Calculated properties

| crystal | case | theory | remark | shortest bond from adsorbate In to surface Rh [Å] | shortest bond from adsorbate Cl to surface Rh [Å] | largest change in In-Cl bond length on adsorption [Å] |
|---|---|---|---|---|---|---|
| InCl3 on an otherwise clean Rh(111) surface | molecular adsorption, coverage 1.01 nm⁻² | r2SCAN+rVV10 | at best metastable, as a reacted form is lower in r2SCAN+rVV10 | 2.70 | 2.44 | 0.361 |